Simulation summary

Formula & Symmetry & Case & Method & Remark & Result \\
\hline
ordered Mg$_{0.25}$Zn$_{0.75}$Se & No. 215 & Ge replacing Zn (Ge$_{\mathrm{Zn}}$), ordered phase of the alloy & hybrid DFT (HSE06) & - & distance from the Ge atom to its nearest neighbour, Se (charge +2) 2.40 Å; displacement of the Ge atom from the lattice site (charge +2) 0.02 Å; distance from the Ge atom to its nearest neighbour, Se (charge +1) 2.53 Å; displacement of the Ge atom from the lattice site (charge +1) 0.00 Å; distance from the Ge atom to its nearest neighbour, Se (charge 0) 2.67 Å; displacement of the Ge atom from the lattice site (charge 0) 0.02 Å \\
Si(100)-(2×1) with every dimer capped by one OH and one H, the OH groups aligned on one side of the row & - & surface O atom (bonded to Si, and to Sn of the adsorbate; level with the adsorbate-free surface's top heavy atom) beside the adsorbed product of the step O-H* + Sn(NMe2)4 → O-Sn(NMe2)3* + HNMe2, surface coverage 0.85 nm⁻² & r2SCAN ΔSCF on r2SCAN+rVV10 geometries & its lab check passed, but had no case like this; the surface is metastable, as it has a lower form; the product may have lower forms & core-level O 1s binding energy (from the vacuum level of the adsorbate-free surface, calibrated to one measured line) 535.29 eV \\
Mg/Ta co-doped tetragonal Hf$_{0.5}$Zr$_{0.5}$O$_2$ (P42/nmc) with 6.25% Mg and 12.5% Ta on the cation sites & - & zero stress, one Hf$_{13}$Zr$_{13}$Ta$_4$Mg$_2$O$_{64}$ special quasirandom structure (SQS) & hybrid DFT (HSE06) & not checked against measurements; the tetragonal cell is distorted, and is tetragonal only on average & calculated band gap (counting any defect levels) 5.26 eV \\
Σ7 (321)[-111] symmetric tilt grain boundary in fcc Cu & - & pulled along its normal at 0 K with the lateral lattice held, 50-site bicrystal 4.4 Å across at its narrowest with boundaries 12 Å apart, 450 eV cutoff, strain counted from the clean bicrystal's length & DFT (r2SCAN) & - & distance between the Cu-Cu neighbours that the load stretches most (at 0% strain) 2.59 Å; radius of the largest void, to the nearest nucleus (at 0% strain) 1.9 Å \\
4H-silicon carbide & - & C-C pair (C$_{\mathrm{Si}}$–C$_{\mathrm{Si}}$), 4H polytype, +1 charge state, C1 symmetry & HSE06 at r2SCAN's lattice & - & mean distance from C to 3 C neighbours (for the defect's C with the shorter distance to its nearest C) 1.526 Å; bond length C-C (the 4th shortest at the defect) 1.566 Å \\
Al-terminated NiAl(100) slab with Ni substituted at one Al site 5.7 Å below the surface & - & - & rev-vdW-DF2 & this method missed its lab check on pure metals; the clean slab may be magnetic & substitution energy (Ni taken from ferromagnetic solid Ni, Al returned to solid Al) 1.05 eV \\
BP (space group F-43m) doped with 6.7×10²⁰ cm⁻³ Se occupying 1.56% of the P sublattice & - & non-SOC calculation, ordered array of neutral impurities, host at its undoped r2SCAN lattice constants & TASK on r2SCAN geometries & not checked against measurements & Fermi level above the conduction band edge 0.194 eV \\
h-boron nitride & No. 194 & Cu interstitial (Cu$_{\mathrm{i}}$), Δμ$_i$ = 0 for all elements, relative to the elemental phases & r2SCAN+rVV10 with HSE06 band edges & a lower state may be missing; not checked against measurements & formation energy with Fermi level in mid gap 3.23 eV; most stable charge with Fermi level in mid gap 1 e \\
AlH(CH$_3$)$_2$ on Al-terminated Al$_3$Ti(110) with 6.4 I atoms per nm² preadsorbed & - & slab area 1.4 × 10⁻¹⁴ cm² per cell & r2SCAN+rVV10//rev-vdW-DF2 & the same calculation in rev-vdW-DF2 missed its lab check on clean surfaces; the surface itself rearranges; the layer rearranges into a lower form than its reference; an adsorbed state may be short-lived; the layer has a lower arrangement that the search missed & adsorption energy (negative if bound) -1.06 eV \\
m-zirconium oxide & - & La replacing Zr (La$_{\mathrm{Zr}}$), charge +2, spin 3/2, about C1 symmetry, nucleus: O with 1 O at 2.10 Å and 4 Zr at 2.22 to 2.45 Å, 8.09 Å from the atom with the most spin & DD-PBE0 on HSE06 geometries & a lower, rearranged state exists & isotropic ¹⁷O hyperfine coupling a -22.8 MHz; axial ¹⁷O hyperfine coupling b (A∥ = a + 2b) -24.3 MHz; quadrupole coupling eQVzz/h of ¹⁷O -7.22 MHz; net spin on the atom (in its Voronoi cell) 0.452 electrons \\
the reaction MoOCl3* → MoOCl2* + Cl* on Mo(110) precovered with 3.6 C2H5 per nm² & - & 1.12 nm² cell & rev-vdW-DF2 & this method missed its lab check on clean surfaces' barriers; the layer rearranges into a higher form than its reference, and a lower one may exist; further bonds break past the saddle & energy of the transition state relative to the gas-phase reactant -4.29 eV; energy of the transition state less that on the clean surface, both relative to the gas 0.87 eV \\
AlN (P63mc) with Tl on 2.78% of the Al sites (1.3×10²¹ cm⁻³) & - & periodic array of neutral dopants, at the undoped r2SCAN lattice, no spin-orbit coupling & DFT (r2SCAN) & not checked against measurements & shift of the valence band edge on doping (aligned at the host's cores) 0.041 eV; spectral weight kept by the valence band edge 83 %; share of the valence band edge on Tl 3.5 %; shift of the conduction band edge on doping (aligned at the host's cores) -0.772 eV; spectral weight kept by the conduction band edge 54 %; share of the conduction band edge on Tl 31 % \\